Computed values

* Br$_{2}$Li$_{5}$N (Immm), (010) surface plane, d$_{slab}$ = 9.0 Å: HSE06 electron affinity 1.55 eV
* CsCuBr$_{3}$ (cesium copper tribromide) (I4/mmm), (100) surface plane, d$_{slab}$ = 11.0 Å: LDA surface energy 0.33 J/m2
* Ge$_{6}$Ti$_{2}$V (C222), neutral Va$_\text{Ti}$, 36-atom supercell: HSE06 density of states within about 0.4 eV of the Fermi level 0.333 states/eV per atom
* BC$_{3}$K$_{2}$N$_{3}$ (Fdd2): PBEsol calculated widest gap near the Fermi level 3.686 eV, calculated gap between filled and empty levels 2.425 eV
* HgK$_{2}$Te$_{2}$ (C2/m): r²SCAN hole mass (harmonic mean over directions) 1.294 m_e
* BaAg2In2 (Cmme), Zr substituting for Ba, 1 in 6: PBEsol density of states within about 0.4 eV of the Fermi level 0.608 states/eV per atom
* Au$_{2}$Ga$_{2}$Y (P4/nmm): r2SCAN+SOC (remark: doubtful: it includes the strain energy of another functional's geometry) formation energy -0.70 eV/atom
* TaPd (P4/nmm), Ca substituting for Pd, 1 in 16: r2SCAN+SOC density of states within about 0.4 eV of the Fermi level 0.681 states/eV per atom
* Ta2FeIr2NiZn2 (P-4m2), neutral Ni vacancy, 32-atom cell: PBEsol+DMFT largest lasting moment of a d shell in the paramagnet 0.503 μB, largest instantaneous moment of a d shell 1.803 μB
* FeNbO4 (C2/m), S substituting for O (site 2 of 4), 1 in 24: r²SCAN (remark: not the ground state; doubtful: two programs disagree under PBEsol) substitution energy 3.50 eV
* stannite Cu$_{2}$GeHgS$_{4}$, Si$_\text{Cu}$, site fraction 1/8: PET-OMat-S (machine-learned potential) substitution energy 2.31 eV
* BaSr8Ca4 (I4/m), (100) surface, 22.1 Å film: HSE06 calculated band gap 0.00 eV
* CoO$_{6}$Te$_{2}$Zn (P2$_{1}$/c): PBEsol+DMFT largest lasting moment of a d shell in the paramagnet 2.888 μB, largest instantaneous moment of a d shell 2.910 μB
* N$_{2}$TaW (Pc): r²SCAN density of states within about 0.4 eV of the Fermi level 0.353 states/eV per atom, energy of mixing from WN and TaN in the I41md structure -3.005 meV/atom
* Mo$_{3}$Se$_{7}$TeV (Cm): r2SCAN+D3(BJ) density of states within about 0.4 eV of the Fermi level 0.411 states/eV per atom
* La3CoGa3Ge2 (P-62m), (10-10) surface, 6.2 Å film: r²SCAN density of states within about 0.2 eV of the Fermi level 0.525 states/eV per atom, spin polarisation near the Fermi level -16.68 %, largest spin moment on one atom 0.853 μB
* PdPt$_{8}$ (I4/mmm), (110) surface plane, d$_{slab}$ = 17.6 Å: HSEsol (remark: doubtful: it includes the strain energy of another functional's geometry) surface energy 2.27 J/m2
* MnNi$_{7}$ (Fm$\bar{3}$m), Fe$_\text{Mn}$, site fraction 1/4: PBEsol+DMFT largest lasting moment of a d shell in the paramagnet 3.567 μB, largest instantaneous moment of a d shell 3.719 μB
* Bi2SeSCl2 (Pmc21): rev-vdW-DF2 (remark: doubtful: the cell and its end members may not have kept one structure) energy of mixing from BiSCl and BiSeCl in the Pnma structure 6.226 meV/atom
* CuMg$_{2}$Pt$_{5}$ (I4/mmm), neutral Vac$_\text{Mg}$, 32-site supercell, all Δμ = 0 relative to the elemental phases: PBEsol formation energy 3.38 eV
* C15 Laves phase TaV$_{2}$, Sb$_\text{Ta}$, site fraction 1/8: PBEsol density of states within about 0.4 eV of the Fermi level 1.149 states/eV per atom
* HgS$_{2}$Tl$_{4}$ (P$\bar{1}$): r²SCAN lattice constant a 4.057 Å, lattice constant b 7.161 Å, lattice constant c 8.920 Å
* Au3SnBi3, (10-11) film, about 14 Å thick (on the ordered crystal's own axes), with Sb for the outermost Bi: HSE06 density of states within about 0.2 eV of the Fermi level 0.333 states/eV per atom
* Cd3Zn2Se3TeS (Cm): PBEsol+D3(BJ) (remark: doubtful: it includes the strain energy of another functional's geometry) formation energy -0.45 eV/atom